{"compound": "orthorhombic hafnium vanadium tin oxide (HfVSn₂O₈)", "space_group": "Immm", "method": "r2SCAN+rVV10", "E_form [eV atom⁻¹]": -2.55}
{"compound": "monoclinic Au₂HgSSe₃Si", "space_group": "Cm", "method": "DFT-r2SCAN", "E_form [eV atom⁻¹]": -0.22}
{"compound": "orthorhombic strontium gold tin selenide (SrAu₂SnSe₄)", "space_group": "I222", "method": "PET-OMat-S (machine-learned potential)", "E_form [eV atom⁻¹]": -0.67}
{"compound": "tetragonal Au₂BrI", "space_group": "P4₂cm", "system": "two-dimensional structure, 1-layer-thick film", "method": "rVV10", "E_form [eV atom⁻¹]": -0.18}
{"compound": "Cu2InAlSe4", "space_group": "I-42m", "method": "DFT-PBEsol", "E_form [eV atom⁻¹]": -0.50}
{"compound": "ScHfCuGa", "space_group": "F-43m", "method": "rMS-RPBEl", "remark": "doubtful: it includes the strain energy of another functional's geometry", "E_form [eV atom⁻¹]": -0.36}
{"compound": "tetragonal Ti-Au-Al compound Ti₃Au₄Al", "space_group": "I4/mmm", "method": "DFT-PBEsol", "E_form [eV atom⁻¹]": -0.44}
{"compound": "Zr2Fe2Cu", "space_group": "C2/c", "method": "DFT-PBEsol", "E_form [eV atom⁻¹]": -0.13}